- HfTaC2 in P4/nmm, (110) surface, 4.5 Å film: r2SCAN+SOC E$_{vac}$ − E$_{F}$ 3.07 eV
- (11$\bar{2}$0)-oriented trigonal Ag$_{2}$Al$_{7}$ surface in P$\bar{3}$1m, 5.1-Å-thick slab: r²SCAN E$_{vac}$ − E$_{F}$ 4.33 eV
- ThPb$_{3}$, thin film exposing the (111) face, around 11 Å in thickness: optB86b-vdW E$_{vac}$ − E$_{F}$ 3.86 eV
- BiSbTe2Se, neutral Se-on-Sb antisite (next to 1 Se and 5 Te) in a sheet, 20-atom cell: r²SCAN (remark: doubtful) E$_{vac}$ − E$_{F}$ 5.29 eV
- (110)-oriented orthorhombic Ag$_{2}$Cu$_{3}$Al$_{8}$ surface in Cmmm, 20.5-Å-thick slab: optB86b-vdW (remark: doubtful) E$_{vac}$ − E$_{F}$ 4.50 eV
- (100)-oriented orthorhombic YPd$_{2}$Si surface in Pnma, 7.3-Å-thick slab: HSE E$_{vac}$ − E$_{F}$ 4.48 eV
- tetragonal LaSb (lanthanum antimonide) in P4/mmm, (110) surface plane, 17.5-Å-thick slab: HSE (remark: doubtful) E$_{vac}$ − E$_{F}$ 3.47 eV
- (11$\bar{2}$0)-oriented rhombohedral MnPdS$_{2}$ surface in R$\bar{3}$m, 4.7-Å-thick slab: r²SCAN E$_{vac}$ − E$_{F}$ 4.97 eV
- (100)-oriented orthorhombic YPdAs surface in Pnma, 13.9-Å-thick slab: TASK E$_{vac}$ − E$_{F}$ 0.91 eV
- Hf2CrN3 in Immm, (001) surface, 9.2 Å film: r²SCAN E$_{vac}$ − E$_{F}$ 3.77 eV
- (110)-oriented tetragonal PdAsO$_{4}$ surface in I4$_{1}$md, 4.6-Å-thick slab: HSE E$_{vac}$ − E$_{F}$ 7.70 eV
- (100)-oriented tetragonal HfFeNiSi$_{2}$ surface in I$\bar{4}$m2, 7.4-Å-thick slab: r²SCAN (remark: doubtful) E$_{vac}$ − E$_{F}$ 4.71 eV
- (110)-oriented tetragonal CrRu$_{2}$Zn surface in P4/mmm, 4.1-Å-thick slab: HSE E$_{vac}$ − E$_{F}$ 4.67 eV
- (101)-oriented tetragonal WPt$_{5}$Zn$_{4}$ surface in P4/mmm, 8.3-Å-thick slab: HSE03 E$_{vac}$ − E$_{F}$ 4.93 eV
- (11$\bar{2}$0)-oriented hexagonal Zn$_{2}$WMoN$_{4}$ surface in P$\bar{6}$m2, 4.3-Å-thick slab: r²SCAN E$_{vac}$ − E$_{F}$ 4.13 eV
- (0001)-oriented hexagonal Ca$_{3}$Mg$_{4}$ surface in P6$_{3}$/m, 13.6-Å-thick slab: LDA E$_{vac}$ − E$_{F}$ 3.29 eV
- (001)-oriented monoclinic Ni$_{3}$Si$_{4}$ surface in C2/m, 17.9-Å-thick slab: HISS E$_{vac}$ − E$_{F}$ 4.54 eV
- (010)-oriented monoclinic Nb$_{5}$V surface in C2/m, 6.8-Å-thick slab: TM E$_{vac}$ − E$_{F}$ 4.72 eV
- (100)-oriented tetragonal ScZrSi surface in P4/nmm, 16.0-Å-thick slab: WC E$_{vac}$ − E$_{F}$ 2.77 eV
- Y3AsS2 in P-3m1, (10-10) surface, 6.8 Å film: r²SCAN (remark: doubtful) E$_{vac}$ − E$_{F}$ 3.50 eV
- (11$\bar{2}$0)-oriented rhombohedral Ca$_{2}$Mg$_{2}$Cu surface in R$\bar{3}$m, 5.2-Å-thick slab: HSE E$_{vac}$ − E$_{F}$ 3.00 eV
- Sc4Ni5Zn in P4/mmm, (110) surface, 6.6 Å film: r²SCAN E$_{vac}$ − E$_{F}$ 3.84 eV
- (110)-oriented cubic LaYRuCu surface in F$\bar{4}$3m, 7.3-Å-thick slab: r2SCAN+SOC E$_{vac}$ − E$_{F}$ 3.17 eV
- Sr$_{2}$Sn$_{2}$Bi, thin film exposing the (110) face, ~9 Å thick, indexed on the ordered crystal's axes: GGA-PBEsol E$_{vac}$ − E$_{F}$ 3.15 eV